Computed values

With optB88-vdW//rev-vdW-DF2, we obtain for Ru(hfac)2(CO)2 adsorbed on Ru(0001) precovered with 3.8 NH per nm² (1.59 nm² cell, hfac: hexafluoroacetylacetonate) (remark: the same calculation in rev-vdW-DF2 missed its lab check on clean surfaces) a chemisorption or physisorption energy (negative if bound) of -2.92 eV and a change in adsorption energy relative to the clean surface (positive = weaker binding) of 0.57 eV. Calculations on Ru(EtCp)2 adsorbed on fluorinated rutile TiO2(110), with 5.2 terminal F and 5.2 bridging F per nm² (coverage 0.87 per nm², intact) with rev-vdW-DF2//r2SCAN+rVV10 (remark: not checked against measurements; the gap nearly closes, so it's sensitive to the cell and method; depends on the slab's thickness; the surface is metastable, as it has a lower form) yield an E_slab+ads − E_slab − E_ads,free of -1.24 eV. Calculations on NO adsorbed on chlorinated monoclinic HfO2(-111), with 2.3 terminal Cl and 6.9 bridging Cl per nm² (coverage 0.76 per nm², intact) with rev-vdW-DF2//r2SCAN+rVV10 (remark: not checked against measurements) yield an E_slab+ads − E_slab − E_ads,free of -0.18 eV. With RPBE-D3//r2SCAN+rVV10, we obtain for NF3* on bixbyite In2O3(111) fluorinated with 3.4 bridging F per nm² (coverage 0.56 × 10¹⁴ cm⁻², molecular state) (remark: not checked against measurements; at best metastable, as a reacted form is lower in r2SCAN+rVV10) an E_slab+ads − E_slab − E_ads,free of -0.17 eV.